uncoated rutile-phase SnO2(110), ordered monolayer of the alcohol C4H10O (R-OH → RO* + H*, R = butyl, H* on a surface anion), 2.33 molecules/nm², 1 per cell by rev-vdW-DF2 (remark: sensitive to the slab's thickness) -> N_gauche in the tails 0 per cell, mean molecule–substrate bond count 1 per molecule, O(molecule)–Sn(surface) bond length 2.04 Å
Rh (Fm-3m), interstitial C paired with interstitial N, supercell of 108 sites, pair distance 4.05 Å, 1 shared host neighbour, C with 6 and N with 6 neighbouring Rh by PBEsol on rescaled r²SCAN geometries (remark: not checked against measurements) -> binding energy of the complex (positive if association is favoured) -0.296 eV
pristine surface of amorphous InGaZnO4, C atom (bonded to 3 H and C; one of 3 alike) of intact adsorbed dicobalt hexacarbonyl tert-butylacetylene, adsorbed at a surface density of 0.86 × 10¹⁴ per cm² by PBEsol ΔSCF on r²SCAN+rVV10 geometries (remark: not checked against measurements; one small patch, and a learned potential made the glass) -> core-level C 1s binding-energy shift (relative to C bonded to 3 H and C in gaseous CCTBA) -0.30 eV
baddeleyite-type HfO2, carbon–silicon complex (C_O–Si_Hf), 4-fold Hf-coordinated O site, mean distance 2.20 Å, total magnetic moment 0 μB for q = 0 and 1 μB for q = -1 by r²SCAN (remark: it has rearranged away from the named sites; one charge is never the lowest (negative U); a lower electronic state was found; one vibration describes it poorly; from an extrapolated curve; such barriers missed their lab check, and real ones can be far lower) -> classical e⁻ capture barrier (CCD curve crossing, q_initial = 0) 0.05 eV, nonradiative electron capture barrier in the Marcus approximation, charge state 0 before capture 0.00 eV
intermediate in the gas-phase ligand metathesis ZrCl4 + BBr3 → ZrBrCl3 + BBr2Cl, S = 0, new bonds formed and old bonds not yet broken by ωB97X-D3(BJ) -> S − S(separated reactants) at 298 K and 1 bar -170.3 J/(mol K), additional inter-reactant Zr–Br bond distance 2.80 Å, Mayer bond order for the additional inter-reactant Zr-Br bond 0.48, Hirshfeld fragment charge (first reactant) -0.03 e
bond cleavage in CH3CH2I* to yield CH2CH2I* and H* on Ru(0001) with an acetylacetonate adlayer of 2.5 ligands nm⁻², 1.59 nm² cell, acac: acetylacetonate by rev-vdW-DF2 (remark: this method missed its lab check on clean surfaces' barriers; an adsorbed state may be short-lived; the barrier may be too high, as the path starts above the reactants' lowest state) -> ETS − E(separately adsorbed products) 1.11 eV
gas-phase dissociative ionization e⁻ + GaMe2(SiCl3) → GaMe2 + SiCl3⁺ + 2 e⁻ by CCSD(T)//ωB97X-D3(BJ) (remark: not checked against measurements) -> thermochemical threshold Eth(0 K) 11.01 eV
amorphous indium gallium oxide with an atomic In:Ga ratio of 2:1, In atom (bonded to 5 O; to 6 O without the defect; 3.85 Å from the defect) at an O vacancy with one H 2.8 Å away (charge -1; as H on metal; the missing O was bonded to 2 In and 2 Ga; the metals nearest to the vacant site are In at 1.8 Å, Ga at 1.9 Å, In at 2.2 Å, Ga at 2.5 Å and Ga at 3.6 Å) by r²SCAN (remark: such values missed their lab check, which had only other elements; a learned potential made the glass; metals trap two of the electrons, and in HSE06 such forms are almost never as stable as charge +1; includes a lasting rearrangement of the glass) -> quadrupole coupling constant C_Q of ¹¹⁵In 368 MHz, asymmetry parameter η of the electric field gradient tensor 0.12
AlRh (Pm-3m), He bound to the Rh vacancy by PBEsol on rescaled r²SCAN geometries (remark: not checked against measurements) -> log10 of the vacancy-to-host-atom ratio at which half of the helium is trapped at 100 °C -53.0, log10 of the vacancy-to-host-atom ratio at which half of the helium is trapped at 400 °C -29.0, log10 of the vacancy-to-host-atom ratio at which half of the helium is trapped at 800 °C -17.9
WSi2 (I4/mmm), Zr on W's site, rich limits set by the pure elements or spontaneous vacancies, ignoring other compounds by r²SCAN (remark: not checked against measurements; may not be converged with the cell's size) -> Zr impurity formation energy in the W-rich limit, referenced to bulk Zr 0.58 eV, Zr impurity formation energy in the Si-rich limit, referenced to bulk Zr -0.36 eV
c-BN, chromium dopant on a boron site, net charge: +1, number of unpaired electrons: 2 by r²SCAN + T-matrix (remark: not checked against measurements; the defect's scattering is probably a little low; a charged defect's resonance can depend on the cell's size; leaves out scattering by the defect's spin or reorientation) -> first (lowest) phonon-scattering resonance frequency, from phase shifts, whether sharp or broad 7.2 THz
glassy Nb2O5, one Kr atom, at one cell's bottleneck, in a ring of 7 Nb and 7 O atoms, centred 1.97 Å from the nearest atom of the undisturbed glass, closest contact Kr to O 2.72 Å, at the transition state by r²SCAN+rVV10 (remark: a learned potential made the glass; bonds of the glass change) -> highest harmonic frequency of the guest (host atoms fixed) 170 cm-1, ω_harm of the guest (2nd highest mode, fixed host) 120 cm-1
all-amorphous HfO2-on-SiO2 stack, Hf atom (bonded to 6 O at 1.94 to 2.23 Å; 4.2 Å from the defect's centre; 1.1 Å into the amorphous HfO2 from the interface) at interstitial O (charge -2; 1.4 Å into the amorphous SiO2 from the interface) in a stack by HSE06 ΔSCF (remark: atoms' shifts narrowly missed their lab check; one small model of the interface; includes a wider rearrangement of the stack; a lower structure may be missing; the frozen core made Hf's shifts 21% too large in test molecules) -> defect-induced shift in the Hf 4f binding energy of the same atom -0.82 eV
amorphous In-Ga-Zn oxide (In:Ga:Zn = 1:2:1), O atom (bonded to 2 In, 1 Ga and 1 Zn; to 2 In and 1 Ga without the defect; 3.26 Å from the defect) at interstitial H (charge -1; as a hydroxyl; nearest metals In at 2.5 Å, Zn at 2.6 Å, In at 2.7 Å, In at 2.7 Å and Zn at 2.8 Å) by r²SCAN (remark: not checked against measurements; a learned potential made the glass; it may ionize in a larger cell; metals trap two of the electrons, and in HSE06 such forms are almost never as stable as charge +1; includes a lasting rearrangement of the glass; without the cell's charged background, about 0.2 eV higher per unit of positive charge; with the core hole its sign may differ) -> initial-state oxygen 1s core-electron binding energy minus its mean value in the film without defects 0.25 eV, initial-state oxygen 1s core-electron binding energy minus that of the same atom without the defect 0.29 eV
HCO(ads) → CH(ads) + O(ads) on HfSi(210) (Si termination, b < c < a setting) by r²SCAN+rVV10//rev-vdW-DF2 (remark: the same calculation in rev-vdW-DF2 missed its lab check) -> barrier height from the adsorbed reactant to the transition state 0.75 eV
aqueous WO2(OH)-OWO2OH + HF reaction (W–O cleavage, WO3 cluster model), 3 added explicit waters, c(etchant) = 1 mol/L, via initial addition of the new group to the metal by LC-ωPBE-D3(BJ)/SMD//B3LYP-D4 (remark: this method missed its lab check; includes the metal's uptake of water; the metal may hold too few waters; forms with a further bridge, which can be much lower, were left out) -> G(product complex) − G(separated reactants) at 25 °C -33.5 kJ mol⁻¹